Simulation summary

Within DD-PBE0 on HSE06 geometries, Mn on Al's site in wurtzite AlN [P63mc] (charge 0, spin 2, about C3v symmetry, nucleus: Al with 4 N at 1.89 to 1.92 Å, 4.93 Å from the atom with the most spin) is found to have a ²⁷Al quadrupolar coupling constant of 2.79 MHz and an atomic spin population (Voronoi partitioning) of 0.000 electrons.
Within DFT-HSE06, Ru on Al's site in alpha-Al2O3 [R-3c] (charge +2, spin 3/2, about C3 symmetry, nucleus: Al with 6 O at 1.82 to 2.05 Å, 3.6 Å from the atom with the most spin, mean of 3 alike) is found to have a ²⁷Al quadrupolar coupling constant of 4.07 MHz, an asymmetry parameter η of 0.05, an atomic spin population (Voronoi partitioning) of 0.004 electrons, a PAW-sphere p spin population of the atom of 0.001 electrons and a d contribution to the site's PAW-sphere spin magnetisation of 0.001 electrons.